Formula & Case & Method & Remark & Result \\
\hline
amorphous indium gallium zinc oxide with an atomic ratio of In:Ga:Zn = 10:1:1 & In atom (bonded to 6 O; 3.75 Å from the defect) at interstitial H (charge -1; as a hydroxyl; nearest metals In at 2.4 Å, In at 2.7 Å, In at 2.8 Å, Ga at 2.9 Å and In at 3.4 Å) & r2SCAN meta-GGA & not checked against measurements; a learned potential made the glass; the structure isn't a minimum in HSE06; it may ionize in a larger cell; metals trap two of the electrons, and in HSE06 such forms are almost never as stable as charge +1; includes a lasting rearrangement of the glass; without the cell's charged background, about 0.2 eV higher per unit of positive charge; with the core hole its sign may differ & initial-state In 1s binding energy relative to the average for indium in the defect-free film -0.36 eV; In 1s binding energy shift without final-state effects, relative to the same atom in the absence of the defect -0.03 eV \\
initially clean GaAs(110) with 0.7 adsorbed HCl molecules per nm² & removal of one surface atom as GaCl(g), in-plane supercell area: 1.35 nm2 & r2SCAN+rVV10 & not checked against measurements; an upper bound & removal energy at the easiest site found, with any ligands taken from the surface 2.87 eV \\
bare α-quartz SiO2(0001), closed by siloxane bridges & reaction Ta(NMe2)5 → Ta(NMe2)4* + NMe2* (dissociative adsorption), 1.44 nm² cell & r2SCAN+rVV10 & another bond may react more easily; may be largely strain & Δμ⊥ of the cell (outward), products adsorbed relative to the surface before the step 0.71 e Å \\
amorphous indium gallium zinc oxide with an atomic ratio of In:Ga:Zn = 2:1:2 & O atom (neighbours Ga at 1.84 Å (which has 4 O), Zn at 1.97 Å (3 O), In at 2.08 Å (4 O); 2.7 Å from the defect) at an O vacancy holding one H (charge +1; as H on metal; the missing O was bonded to 2 In and 1 Zn; nearest metals In at 2.0 Å, Zn at 2.1 Å, In at 2.1 Å, Zn at 2.9 Å and Ga at 3.6 Å) & r2SCAN meta-GGA & not checked against measurements; a learned potential made the glass; without the cell's charged background, about 0.2 eV higher per unit of positive charge; with the core hole its sign may differ & initial-state O 1s binding energy relative to the average for oxygen in the defect-free film 0.17 eV; O 1s binding energy shift without final-state effects, relative to the same atom in the absence of the defect 0.56 eV \\
H$_{3}$PO$_{4}$ attack on a Hf(OH)F$_{2}$-OHf(OH)$_{3}$ cluster representing HfO$_{2}$ with Hf–O bond rupture in aqueous medium & 1 M etchant, 3 extra explicit solvent waters, competing path to the lowest found, bond from metal to incoming group forms first & PBE0-D3(BJ)/SMD//B3LYP-D4 & this method missed its lab check; the metal has fewer neighbors than in many solids, so may react far more easily than its film; the metal may hold too few waters; ωB97M-V's barriers on metals are below measured ones; forms with a further bridge, which can be much lower, were left out & free energy of activation ΔG$_{act}$ (25 °C, max. rise from reactants or any prior minimum) 54.8 kJ mol⁻¹ \\
the aqueous oxidation of the Si-H bond of Si(CH3)3-H (a cluster model of hydrogen-rich SiC or SiCO) by HO2⁻ & 3 further explicit waters, etchant at 1 mol/L, an alternative to the lowest path found, one-step oxidation & PBE0-D3(BJ)/SMD//B3LYP-D4 & this method missed its lab check & free energy of activation ΔG$_{act}$ (25 °C, max. rise from reactants or any prior minimum) 103.4 kJ mol⁻¹ \\
a-GaZnO (Ga:Zn = 1:5) & Zn atom (with a share of the trapped electrons; neighbours O at 1.99, 2.00 and 2.12 Å; nearest metal Ga at 2.43 Å; 2.71 Å from the defect) at interstitial H (charge -1; as a hydroxyl; nearest metals Zn at 2.4 Å, Zn at 2.6 Å, Zn at 2.7 Å, Zn at 2.7 Å and Zn at 2.7 Å) & r2SCAN meta-GGA & a learned potential made the glass; metals trap two of the electrons, and in HSE06 such forms are almost never as stable as charge +1; includes a lasting rearrangement of the glass & change in atomic-sphere s occupancy Δn$_{s}$ (same atom, with the defect minus without) 0.07 \\
amorphous InGaZnO4 (cooled at 3 K/ps) & O atom (neighbours Ga at 1.87 Å (which has 4 O), Zn at 1.97 Å (4 O), Zn at 2.00 Å (4 O), In at 2.20 Å (6 O)), defect-free, quenched sample 7, 1 eV broadening, energy scale calibrated to ZnO's measured peak & r2SCAN with half a core hole & not checked against measurements; a learned potential made the glass & peak absorption cross section at the oxygen K edge (1st peak out of 3) 0.97 Mb; σ$_{peak}$ (O K-edge, 2nd of 3 peaks) 1.20 Mb; O K-edge XAS peak height (absolute cross section, 3rd of 3 peaks) 0.40 Mb \\